First-principles data

Task: estimate the DD-PBE0 on HSE06 geometries result for the H_{i}-V_{N} complex in beta-Si3N4 (P6_3/m, hexagonal) (charge +1, spin 1/2, on the N site with 3 Si at a mean 1.73 Å, about Cs symmetry, nucleus: N with 3 Si at 1.70 to 1.73 Å, 4.67 Å from the atom with the most spin) (remark: this charge is never the stable one).
Answer: isotropic hyperfine parameter A_iso of ¹⁴N 11.5 MHz, b(¹⁴N) in A∥ = a + 2b 1.83 MHz, ¹⁴N NQCC -2.09 MHz and spin density integrated over the atom's Voronoi cell 0.034 electrons

Task: estimate the DD-PBE0 on HSE06 geometries result for the V_{Ga}-Fe_{Ga} complex in Ga1 N1 (charge -3, spin 5/2, about C1 symmetry, nucleus: N with 1 Fe at 1.83 Å and 2 Ga at 1.85 to 1.86 Å, 1.83 Å from the atom with the most spin).
Answer: isotropic hyperfine parameter A_iso of ¹⁴N 6.67 MHz, b(¹⁴N) in A∥ = a + 2b 1.46 MHz, ¹⁴N NQCC 1.22 MHz and spin density integrated over the atom's Voronoi cell 0.365 electrons

Task: estimate the DD-PBE0 on HSE06 geometries result for C on N's site next to a vacancy of N in wurtzite AlN (P63mc) (charge +3, spin 1/2, about Cs symmetry, nucleus: N with 4 Al at 1.88 to 1.92 Å, 3.08 Å from the atom with the most spin, mean of 2 alike).
Answer: isotropic hyperfine parameter A_iso of ¹⁴N 6.11 MHz, b(¹⁴N) in A∥ = a + 2b 3.53 MHz, ¹⁴N NQCC 0.47 MHz and spin density integrated over the atom's Voronoi cell 0.064 electrons